{"compound": "amorphous HfAl2O5", "system": "reaction Al-O + HF → Al-F + H-O of one molecule with one Al-O bond, lowest found in a search over such bonds", "method": "r²SCAN on r²SCAN+rVV10 geometries", "remark": "the same calculation in r2SCAN+rVV10 missed its lab check on reaction energies; a learned potential made the glass; the search is unsure in glasses with a metal; includes a lasting rearrangement of the glass", "reaction energy relative to the gas-phase molecule and the pristine glass (negative = exothermic) [eV]": -1.51}
{"compound": "CuCl2(001)", "system": "reaction Cu* + 2 Cl* + PMe3(g) → Cu vacancy + CuCl2(PMe3)(g) at a top Cu atom (originally bonded to 4 Cl), 1.67 nm² cell", "method": "HSE06-D3(BJ)//r²SCAN+rVV10", "remark": "not checked against measurements; a lower magnetic state may exist; its electronic state is in doubt", "energy change of the overall reaction per etched atom [eV]": 1.80}
{"compound": "gaseous CO", "system": "name: carbon monoxide", "method": "B2GP-PLYP-D3(BJ)//ωB97X-D3(BJ)", "vertical ionization energy [eV]": 14.03, "adiabatic ionization potential [eV]": 14.03}
{"compound": "Ni(acac) adsorbed on Ni/Si-terminated NiSi(010) (axes b < a < c)", "system": "acac: acetylacetonate", "method": "r²SCAN+rVV10//rev-vdW-DF2", "remark": "the same calculation in rev-vdW-DF2 missed its lab check", "formation energy relative to Ni(s), CH4(g), H2O(g) and H2(g) [eV]": 3.78}
{"compound": "amorphous In-Zn mixed oxide with a molar In-to-Zn ratio of 1:2", "system": "In atom (bonded to 4 O; to 6 O without the defect; 2.47 Å from the defect) at an O vacancy (charge 0; the missing O was bonded to 4 In; nearest metals In at 1.7 Å, In at 1.8 Å, In at 2.5 Å, Zn at 2.9 Å and In at 2.9 Å)", "method": "r2SCAN", "remark": "such values missed their lab check, which had only other elements; a learned potential made the glass; includes a lasting rearrangement of the glass", "¹¹⁵In NQCC (C_Q) [MHz]": -266, "asymmetry η_Q of the quadrupole coupling tensor": 0.13}
{"compound": "gas-phase dissociative electron attachment e⁻ + iPrNH2 → CH3CH(CH2)NH2 + H⁻", "system": "parent molecule: isopropylamine", "method": "B2GP-PLYP-D3(BJ)//ωB97X-D3(BJ)", "remark": "not checked against measurements", "thermochemical threshold E_th(0 K) [eV]": 3.73}
{"compound": "dried amorphous SiO2 surface with strained, exposed Si and a free OH density of 1.4 nm⁻²", "system": "Al atom (in AlCl2; bonded to 2 Cl, and to 2 O of the surface) of reacted AlCl3 (split into AlCl2 (on O) and Cl (on Si)), at a coverage of 0.69/nm²", "method": "HSE06 ΔSCF on r²SCAN+rVV10 geometries", "remark": "its lab check passed, but had no case like this; one small patch, and a learned potential made the glass; the surface is metastable, as it has a lower form; its calibration, in a metal, may not carry over; other products may be lower", "Al 2p3/2 XPS binding energy referred to the vacuum level of the surface before adsorption and calibrated to a single measured peak [eV]": 80.81}
{"compound": "amorphous In-Ga-Zn oxide (In:Ga:Zn = 1:2:1)", "system": "O atom (neighbours Ga at 1.84 Å (which has 3 O), Zn at 2.11 Å (5 O), In at 2.17 Å (5 O), In at 2.35 Å (5 O); 2.35 Å from the defect) at an O vacancy (charge +1; the missing O was bonded to 1 In, 2 Ga and 1 Zn; nearest metals Ga at 1.9 Å, Zn at 2.0 Å, In at 2.3 Å, Ga at 2.5 Å and Ga at 3.1 Å)", "method": "r2SCAN", "remark": "a learned potential made the glass; this form is never the stable one in HSE06", "s-like net spin within the atom's PAW radius [electrons]": 0.007, "p contribution to the atom's net spin in its projector augmented-wave (PAW) sphere [electrons]": 0.072}
{"compound": "amorphous Ta2O5 with 4.7 OH/nm²", "system": "reaction O-H* + Ru(EtCp)2 → O-Ru(EtCp)* + EtCpH (Ru(EtCp)2 = bis(ethylcyclopentadienyl)ruthenium) at a full inhibitor layer of acetic acid (bound by AcOH + OH* → C2H3O2* + H2O; 3.9 per nm²), less one molecule per cell,, supercell area 1.27 nm², p_gas = 10 Pa", "method": "transition-state theory on r²SCAN+rVV10", "remark": "not checked against measurements; no saddle was found; one patch of a glass that a learned potential made; the products lie above the transition state; the slab has a lower form; with estimated vibrations", "log10 of the reaction probability per surface collision at 250 °C": -12.8}
{"compound": "diamond cubic Si", "space_group": "No. 227", "system": "silicon self-interstitial (Si_{i}), ground-state structure at each charge state q", "method": "HSE06", "lowest eigenvalue of the elastic dipole tensor in charge state -1, with the Fermi level at the VBM (positive for lattice expansion) [eV]": 0.4, "elastic dipole tensor, middle principal component, q = -1, E_F at VBM, positive if the defect expands the lattice [eV]": 8.2, "most positive principal value of the elastic dipole tensor for charge state -1, Fermi level pinned at the VBM (positive for an expansive defect) [eV]": 11.4}
{"compound": "gaseous SF5⁺", "system": "singlet, cation of: sulfur pentafluoride", "method": "ωB97X-D3(BJ)", "Hirshfeld charge on S [e]": 0.79, "minimum Hirshfeld atomic charge q(F) [e]": 0.00, "max. Hirshfeld charge on one F atom [e]": 0.07}
{"compound": "cubic In2O3", "system": "migration of the Zr_{In}–V_{In} pair, path: the lowest for long-range travel, charge -2", "method": "r2SCAN", "remark": "a rival form or path lies close; not checked against measurements", "migration barrier at a hydrostatic volumetric strain of -1.5% [eV]": 2.639, "migration barrier at a hydrostatic volumetric strain of +1.5% [eV]": 2.758, "diffusion barrier with -2% equibiaxial strain applied in the (001) plane (most favourable orientation) [eV]": 2.376, "diffusion barrier with +2% equibiaxial strain applied in the (001) plane (most favourable orientation) [eV]": 2.509, "E_m under [110] uniaxial stress at -1% strain (most favourable orientation) [eV]": 2.625, "E_m under [110] uniaxial stress at +1% strain (most favourable orientation) [eV]": 2.676}
{"compound": "β-WB", "space_group": "Cmcm", "system": "r2SCAN structure, axes c < a < b", "method": "HSE06 + Boltzmann transport with a constant mean free path", "remark": "the same calculation in r2SCAN missed its lab check", "apparent charge-carrier density from the modulus of the mean Hall constant at 295 K [×10²² cm⁻³]": 9.00, "μ_H/λ at 295 K (mean free path λ in nm) [cm²/Vs]": 0.942}
{"compound": "hydroxylated β-Ga2O3(010) with 5.8 terminal and 5.8 bridging OH/nm²", "system": "reaction O-H* + Sn(tBu)(NMe2)3 → O-Sn(tBu)(NMe2)2* + HNMe2 (first ligand exchange), surface cell area 1.37 nm²", "method": "r²SCAN+rVV10", "remark": "not checked against measurements; other bonds change too", "overall reaction energy, from separated reactants to separated products [eV]": -1.40, "reaction energy from separated reactants to adsorbed products, before desorption [eV]": -1.49}
{"compound": "amorphous InGaZnO4", "system": "O atom (bonded to 3 In and 1 Ga; 2.62 Å from the defect) at interstitial H (charge -1; as H on metal; nearest metals Zn at 1.6 Å, Zn at 1.8 Å, In at 2.7 Å, In at 2.7 Å and Zn at 3.2 Å)", "method": "HSE06 on r²SCAN geometries", "remark": "such values missed their lab check; a learned potential made the glass; usually not the lowest form at this charge; includes a lasting rearrangement of the glass", "C_Q(¹⁷O) [MHz]": -2.97}
{"compound": "Te-doped InP (F-43m, 7.3×10²⁰ cm⁻³, 3.7% of P sites substituted)", "system": "periodic doping, neutral charge state, lattice vectors held at pristine r2SCAN+rVV10 values, SOC off", "method": "HSE06 on r²SCAN geometries", "remark": "this method missed its lab check", "theoretical doping-induced band gap change between the host-like band edges [eV]": -0.014}
{"compound": "gas-phase dissociation Sn(tBu)(NMe2)2⁻ → Sn(tBu)(NMe2) + NMe2⁻", "method": "ωB97M-V//ωB97X-D3(BJ)", "remark": "not checked against measurements", "dissociation energy D_0 [eV]": 2.78}
{"compound": "4-formula-unit SrTiO3 perovskite supercell with 1 Zr substituted for Ti", "system": "P4 structure, (001) film constrained to the SrRuO3 lattice", "method": "r²SCAN+rVV10", "remark": "not checked against measurements; functionals give different space groups; for one orientation of the dopants", "effective co-ordination number of zirconium": 6, "largest deviation of Zr from its ideal lattice site [Å]": 0.03, "average distance from Ti to its bonded neighbors [Å]": 1.946, "shortest Ti–X bond (X = any bonded atom) [Å]": 1.849, "effective co-ordination number of titanium": 5.7, "largest deviation of Ti from its ideal lattice site [Å]": 0.14}
{"compound": "aqueous cleavage of the Si-Si bond of Si(SiH3)(CH3)(OH)-SiH3 (a cluster model of silicon with carbon) by water", "system": "microsolvated by 3 additional waters, in pure water, direct adduct-free channel", "method": "DLPNO-CCSD(T)/CBS//B3LYP-D4 plus ωB97M-V/SMD solvation", "remark": "this method missed its lab check", "overall free-energy barrier ΔG‡ (25 °C, largest climb from the reactants or any earlier minimum) [kJ mol⁻¹]": 120.5, "log10(k_Eyring/s⁻¹) per bond at 25 °C in pure water": -8.3}
{"compound": "gaseous InMe(OAc)", "system": "name: (acetato)(methyl)indium", "method": "B2GP-PLYP-D3(BJ)//ωB97X-D3(BJ)", "remark": "not checked against measurements", "vertical ionization energy [eV]": 7.56, "adiabatic ionization potential [eV]": 6.47, "electron affinity (vertical) [eV]": 1.29, "adiabatic electron affinity E_ea [eV]": 1.81, "first VDE of the corresponding monoanion [eV]": 2.26}
{"compound": "fluorinated m-HfO2(-111), F areal density 18.3 × 10¹⁴ cm⁻²", "system": "ligand transfer F* + SiCl4 → Cl* + SiFCl3, which hands Cl to a top Hf atom (originally bonded to 5 F and 3 O; already with 2 Cl in place of as many F; already 2.8 Å from its original site), surface unit cell of 1.31 nm²", "method": "ωB97M-V//r²SCAN+rVV10", "remark": "not checked against measurements; other bonds change too; the starting surface has a lower form; the surface is metastable, as it has a lower form", "net reaction energy including product desorption, relative to the separated reactants [eV]": -0.17, "ΔE_des of the gaseous product [eV]": 0.91}
{"compound": "initially bare CoSi2(111), ending in a Si-Co-Si trilayer, after adsorbing 24.6 F per nm²", "system": "reaction 1/2 F2(g) → F(surface), surface unit cell of 1.10 nm²", "method": "RPBE//r²SCAN+rVV10", "remark": "not checked against measurements; a rebuilt layer, which a real surface needn't reach", "mean reaction energy between zero coverage and this coverage [eV]": -3.49, "coverage-averaged reaction energy, 16.4 nm⁻² → this coverage [eV]": -3.21}
{"compound": "Zr-doped wurtzite AlN with Zr on 6.25% of cation sites and charge-compensating vacancies on 2.08% of cation sites", "system": "(0001) epitaxial film, +3% biaxial strain, alloy modeled by one Al44Zr3N48 SQS", "method": "r2SCAN", "remark": "the same calculation in r2SCAN+rVV10 missed its lab check", "high-frequency dielectric constant perpendicular to the c axis": 4.51, "ε_∞,∥": 4.70}
{"compound": "Pt", "space_group": "No. 225", "system": "under (111)[-1-12] shear, all other stress components relaxed", "method": "r2SCAN", "remark": "a lower, probably false magnetic state was set aside; past the first instability in r2SCAN", "change in volume when sheared to 7% strain [%]": 0.3, "change in volume when sheared to 10.5% strain [%]": 0.7, "change in volume when sheared to 12.2% strain [%]": 0.9, "change in volume when sheared to 14% strain [%]": 1.2, "change in volume when sheared to 15.8% strain [%]": 1.5, "change in volume when sheared to 17.5% strain [%]": 1.8}
{"compound": "Ru adatom on Ru/Si-terminated Pnma Ru2Si(010)", "system": "unreconstructed", "method": "RPBE", "remark": "not checked against measurements; its lowest form is Ru on Si's site plus Si adatom; this ideal face wouldn't be stable in equilibrium", "effective formation energy with chemical potentials set by the stoichiometric bulk crystal at 300 °C [eV]": 1.22}
{"compound": "amorphous In-Zn mixed oxide with a molar In-to-Zn ratio of 2:1", "system": "In atom (bonded to 6 O; 3.61 Å from the defect) at interstitial H (charge +1; as a hydroxyl; nearest metals In at 2.6 Å, Zn at 2.6 Å, In at 2.7 Å, In at 3.1 Å and In at 3.2 Å)", "method": "HSE06 on r²SCAN geometries", "remark": "such values missed their lab check, which had only other elements; a learned potential made the glass; includes a lasting rearrangement of the glass", "¹¹⁵In NQCC (C_Q) [MHz]": 157}
{"compound": "single iron adatom on suspended monolayer WS2 (1H polytype) without defects", "system": "adsorbed state, 81-atom supercell of the sheet", "method": "HSE06+rVV10 on r²SCAN+rVV10 geometries", "ε_HOMO relative to E_vac on the atom's side [eV]": -4.94, "E_LUMO − E_vac (atom side) [eV]": -3.61}
{"compound": "reaction Ru(C2H5)Cp(CO)2* → Ru(cyclo[CCHCHCHCH])(C2H5)(CO)2* + H* on Ru(0001)", "method": "rev-vdW-DF2", "breaking C-H bond distance at the TS [Å]": 1.46, "rigid-slab imaginary frequency at the first-order saddle point, given as a positive number [1/cm]": 763, "Bader charge on the adsorbate in the transition state (net) [e]": -1.05, "ZPE correction to the forward barrier [eV]": -0.19}
{"compound": "single Cs atom on freestanding 1H-MoS2 monolayer with two adjacent S vacancies in the top S layer", "system": "binding site reached from above, in-plane periodic sheet, 79 atoms per cell excluding the adatom", "method": "HSE06+rVV10 on r²SCAN+rVV10 geometries", "ε_HOMO relative to E_vac on the atom's side [eV]": -4.82, "E_LUMO − E_vac (atom side) [eV]": -3.87}
{"compound": "normal Zn-O bond near the interface of a-Al2O3 on a-InGaZn4O7", "system": "0.1 Å into the amorphous InGaZn4O7 from interface 2, total charge 0, reaction: Zn-O + H2 → Zn-H + H-O", "method": "r²SCAN + harmonic transition-state theory", "remark": "one path at one site in one model; only H's modes are counted; no tunnelling; not checked against measurements", "forward kinetic isotope effect, k_H/k_D, at 125 °C": 2.1, "forward kinetic isotope effect, k_H/k_D, at 400 °C": 1.9, "KIE (k_H/k_D) of the reverse reaction at 125 °C": 2.7, "KIE (k_H/k_D) of the reverse reaction at 400 °C": 2.1}
{"compound": "fluorine substituting for oxygen in amorphous indium gallium zinc oxide (In:Ga:Zn = 2:1:1)", "system": "O site originally coordinated by two Ga at 1.83 and 1.88 Å and one In at 2.12 Å", "method": "r2SCAN", "remark": "a learned potential made the glass; not checked against measurements; one site in one model; in a larger cell the conduction band may take its electrons", "transition level (-/+) below E_c [eV]": -1.06}
{"compound": "gaseous SiHFI", "system": "name: fluoroiodosilyl radical", "method": "ωB97M-V//ωB97X-D3(BJ)", "Si 3p component of the MO hosting the attached electron after geometry relaxation of the anion [%]": 41, "Si 3s component of the MO hosting the attached electron after geometry relaxation of the anion [%]": 23, "I 5p component of the MO hosting the attached electron after geometry relaxation of the anion [%]": 20, "H 1s component of the MO hosting the attached electron after geometry relaxation of the anion [%]": 8, "F 2p component of the MO hosting the attached electron after geometry relaxation of the anion [%]": 5, "RMS radius of the excess-electron orbital in the relaxed anion [Å]": 2.0}